First-principles data

[Stillinger-Weber (force field)] cadmoselite (cadmium(II) selenide), uniaxial strain ∥ [1-100]: -1.2%: energy relative to the unstrained cell = 1.032 meV/atom, uniaxial stress, positive in tension = -1.043 GPa
[EAM (force field)] CoPt2Cu3 (space group #47), ε_biax = +0.5% in the (001) plane: energy relative to the unstrained cell = 0.457 meV/atom, mean in-plane stress, positive in tension = 1.195 GPa
[PET-OMat-S (machine-learned potential)] Co3Ni4 (space group #139), uniaxial strain ∥ [001]: +0.8%: energy relative to the unstrained cell = 0.375 meV/atom, uniaxial stress, positive in tension = 1.356 GPa
[PET-MAD-S 1.6 (machine-learned potential)] gamma-zirconium monohydride, ε_biax = +0.8% in the (001) plane: energy relative to the unstrained cell = 0.684 meV/atom, mean in-plane stress, positive in tension = 1.033 GPa
[DFT-PBEsol] TaRu2In (space group #225), [110]–[001] shear strain: +4.5%: energy relative to the unstrained cell = 12.25 meV/atom, shear stress = 5.630 GPa
[SevenNet-0 (machine-learned potential)] PtNi7 (space group P-6m2), +1% uniaxial strain along [11-20]: energy relative to the unstrained cell = 0.661 meV/atom, uniaxial stress, positive in tension = 1.809 GPa
[MACE-MPA-0 (machine-learned potential)] VRh (space group #65), uniaxial strain ∥ [010]: -0.75%: energy relative to the unstrained cell = 0.508 meV/atom, uniaxial stress, positive in tension = -1.602 GPa
[MACE-MPA-0 (machine-learned potential)] CaAuGa6 (space group #123), ε_biax = +1.5% in the (001) plane: energy relative to the unstrained cell = 1.461 meV/atom, mean in-plane stress, positive in tension = 0.769 GPa
[r2SCAN+D4] Sb4Te3 (space group #166), uniaxial strain ∥ [11-20]: -1.5%: energy relative to the unstrained cell = 1.122 meV/atom, uniaxial stress, positive in tension = -0.743 GPa
[DFT-PBEsol] LiLa2NbO6 (space group #14), ε_biax = -2.4% in the (001) plane: energy relative to the unstrained cell = 7.989 meV/atom, mean in-plane stress, positive in tension = -4.241 GPa
[PET-MAD-S 1.6 (machine-learned potential)] Ag4Au5Zn (space group #10), uniaxial strain ∥ [100]: +1%: energy relative to the unstrained cell = 0.285 meV/atom, uniaxial stress, positive in tension = 0.519 GPa
[DFT (r2SCAN)] PtAlIn (space group P4/nmm), +2.25% uniaxial strain along [100] (remark: doubtful): energy relative to the unstrained cell = 3.426 meV/atom
[DFT (r2SCAN)] Pt7Ni (space group #225), uniaxial strain ∥ [111]: -2% (remark: doubtful): energy relative to the unstrained cell = 5.115 meV/atom, uniaxial stress, positive in tension = -5.301 GPa
[DFT-PBEsol] La2Ir4GeSi3 (space group P-4m2), -1.2% biaxial strain in the (001) plane: energy relative to the unstrained cell = 4.458 meV/atom, mean in-plane stress, positive in tension = -3.287 GPa
[DFT (r2SCAN)] In5GaAs2Sb4 (space group Pm), -0.5% uniaxial strain along [010]: energy relative to the unstrained cell = 0.130 meV/atom, uniaxial stress, positive in tension = -0.356 GPa
[PET-MAD-S 1.6 (machine-learned potential)] Al2TiO5 (space group Pnnm), +2% biaxial strain in the (010) plane: energy relative to the unstrained cell = 8.075 meV/atom, mean in-plane stress, positive in tension = 5.418 GPa
[MACE-MPA-0 (machine-learned potential)] In2Ga2GeO8 (space group #12), ε_biax = -1% in the (001) plane: energy relative to the unstrained cell = 2.005 meV/atom, mean in-plane stress, positive in tension = -2.490 GPa
[MACE-MPA-0 (machine-learned potential)] HfCoGe (space group #62), ε_biax = +2.4% in the (001) plane: energy relative to the unstrained cell = 12.89 meV/atom, mean in-plane stress, positive in tension = 5.496 GPa
[GFN1-xTB (tight binding)] CaGa4O7 (space group C2/c), +2.4% uniaxial strain along [100], other dimensions held: energy relative to the unstrained cell = 3.182 meV/atom, uniaxial stress, positive in tension = 3.167 GPa
[PET-OMat-S (machine-learned potential)] TiFe2Al (space group #123), ε_biax = -0.75% in the (100) plane: energy relative to the unstrained cell = 1.331 meV/atom, mean in-plane stress, positive in tension = -2.352 GPa
[PET-OMAD-S+D3(BJ) (machine-learned potential)] Cs2HI (space group #127), ε_biax = +0.5% in the (001) plane: energy relative to the unstrained cell = 0.146 meV/atom, mean in-plane stress, positive in tension = 0.122 GPa
[DFT (r2SCAN)] TaNbN (space group #8), ε_biax = +1.5% in the (001) plane (remark: doubtful): energy relative to the unstrained cell = 8.771 meV/atom
[SevenNet-0 (machine-learned potential)] AuCu3-type uranium trialuminide, uniaxial strain ∥ [001]: +1.5% (remark: not the ground state): energy relative to the unstrained cell = 1.055 meV/atom, uniaxial stress, positive in tension = 1.177 GPa
[GFN1-xTB (tight binding)] InAlPAs (space group #156), uniaxial strain ∥ [1-100]: +1.5%: energy relative to the unstrained cell = 0.775 meV/atom, uniaxial stress, positive in tension = 0.935 GPa
[DFT (r2SCAN)] HgPb3Se2Te2 (space group #65), ε_biax = -1.2% in the (010) plane (remark: doubtful): energy relative to the unstrained cell = 4.002 meV/atom
[PET-OMat-S (machine-learned potential)] In2AlGa2P4As (space group #8), uniaxial strain ∥ [100]: -2.4%: energy relative to the unstrained cell = 4.718 meV/atom, uniaxial stress, positive in tension = -2.703 GPa
[DFT (r2SCAN)] zinc selenogallate (ZnGa2Se4) (space group #227), uniaxial strain ∥ [110]: -3%: energy relative to the unstrained cell = 5.431 meV/atom, uniaxial stress, positive in tension = -2.701 GPa
[rev-vdW-DF2] titanium(IV) selenide (TiSe2) (space group #186), ε_biax = +1.6% in the (0001) plane: energy relative to the unstrained cell = 3.531 meV/atom, mean in-plane stress, positive in tension = 1.818 GPa
[OFR2] CoNiP (space group P4/nmm), -1.5% biaxial strain in the (100) plane: energy relative to the unstrained cell = 6.100 meV/atom, mean in-plane stress, positive in tension = -6.114 GPa
[MACE-MPA-0 (machine-learned potential)] RhCo3Ni2 (space group #38), ε_biax = +2.4% in the (001) plane: energy relative to the unstrained cell = 14.36 meV/atom, mean in-plane stress, positive in tension = 7.893 GPa
[PET-OMat-S (machine-learned potential)] V10Ru (space group #12), ε_biax = +2% in the (001) plane: energy relative to the unstrained cell = 4.194 meV/atom, mean in-plane stress, positive in tension = 2.695 GPa
[DFT (r2SCAN)] hexagonal lanthanum(III) oxide (space group #164), [0001]–[1-100] shear strain: +1.2%: energy relative to the unstrained cell = 0.471 meV/atom, shear stress = 0.772 GPa